TiBr3Cl (C2) | MACE-MPA-0 (machine-learned potential) (remark: doubtful: it includes the strain energy of another functional's geometry) | ΔE_mix vs. C2/c TiCl₄ and C2/c TiBr₄: -7.104 meV per atom